α-cristobalite SiO2(101) with a single-silanol density of 4.9 nm⁻², band of the Si-O stretch of O bonded to Hf and Si (mixed with the C-C stretch of CH3 bonded to C; one mode per cell) at the reacting site after the step O-H* + Hf(NEt2)4 → O-Hf(NEt2)3* + HNEt2, simulation cell of 1.6 nm² by GGA-PBEsol (remark: not checked against measurements; the product may have lower forms; rough, from few k-points) => integrated IR absorption intensity per cell, summed over both in-plane polarisations 100 km/mol
β-Si3N4(10-10) with NH2 and NH coverages of 4.5 and 4.5 nm⁻², band of the Si-N stretch of NH bonded to Hf and Si (one mode per cell) at the reacting site after the step N-H* + Hf(NMe2)4 → N-Hf(NMe2)3* + HNMe2, simulation cell of 1.3 nm² by r²SCAN+rVV10 (remark: not checked against measurements; the product may have lower forms) => IR intensity per cell from the dynamic dipole normal to the surface 120 km/mol
hydroxylated α-Al2O3(0001) with a bridging OH density of 15.3 nm⁻², band of the symmetric C-H stretch of CH2 bonded to C and Zn (one mode per cell) at the reacting site after the step O-SiMe3* + ZnEt2 → O-ZnEt* + SiMe3Et (earlier: SiMe3(NMe2) binds at O-H and loses NMe2 as HNMe2), simulation cell of 1.4 nm² by GGA-PBEsol (remark: not checked against measurements; another conformer than in r2SCAN+rVV10; the product may have lower forms; rough, from few k-points) => integrated IR absorption intensity per cell, summed over both in-plane polarisations 8.3 km/mol
aminated monoclinic HfO2(001), with 3.8 bridging NH2 and 3.8 bridging OH per nm², band of the Hf-O stretch of O bonded to Hf and Mo (mixed with the skeletal bend at Mo bonded to Cl, N and four O; the lower in wavenumber of 2 such; one mode per cell) at the reacting site after the step N-H* + MoO2Cl2 → N-MoO2Cl* + HCl, 1.1 nm² cell by r²SCAN+rVV10 (remark: not checked against measurements; the product may have lower forms; less sure, as it couples to atoms that were held) => IR intensity per cell from the dynamic dipole normal to the surface 2.0 km/mol
clean Mo(110), band of the in-plane vibration of H bonded to three Mo (mixed with the up-and-down vibration of H bonded to three Mo; the higher in wavenumber of 2 such; one mode per cell) at the reacting site before the step C5H5* + H* → CpH (earlier: CpH dissociates at a bond to H), simulation cell of 1.1 nm² by r²SCAN+rVV10 (remark: not checked against measurements) => IR intensity per cell from the dynamic dipole normal to the surface 0.2 km/mol
clean Ir(111), band of the antisymmetric deformation of CH3 bonded to N (the higher in wavenumber of 2 such; 2 modes per cell) at the reacting site before the step SiMe3* → SiMe2* + Me* (earlier: SiMe3(NMe2) dissociates at its bond to NMe2), simulation cell of 1.0 nm² by r²SCAN+rVV10 (remark: not checked against measurements) => IR intensity per cell from the dynamic dipole normal to the surface 1.3 km/mol
clean Ru(0001), band of the C-O stretch of CO bonded to Ni (one mode per cell) at the reacting site after the step Ni(CO)4 → Ni(CO)3* + CO*, simulation cell of 1.0 nm² by rev-vdW-DF2 (remark: not checked against measurements; the product may have lower forms) => IR intensity per cell from the dynamic dipole normal to the surface 350 km/mol
Si(100)-(2×1), with one NH2 and one H on each dimer, and every NH2 on the same side of the row, band of the antisymmetric C-H stretch of CH3 bonded to Si (6 modes per cell) at the reacting site after the step N-H* + SiMe3(NMe2) → N-SiMe3* + HNMe2, 1.2 nm² cell by r²SCAN+rVV10 (remark: not checked against measurements; the product may have lower forms) => IR intensity per cell from the dynamic dipole normal to the surface 23 km/mol
amorphous InGaZnO4 with 6.9 OH per nm², band of the bend of OH bonded to Ga (mixed with the bend of OH bonded to two Zn; the higher in wavenumber of 2 such; one mode per cell) at the reacting site after the step O-HfCl3* + H2O → O-HfCl2(OH)* + HCl (earlier: HfCl4 binds at O-H and loses Cl as HCl), 1.2 nm² cell by r²SCAN+rVV10 (remark: not checked against measurements; one small patch, and a learned potential made the glass; other bonds also changed, which the equation doesn't show; the product may have lower forms) => IR intensity per cell from the dynamic dipole normal to the surface 0.9 km/mol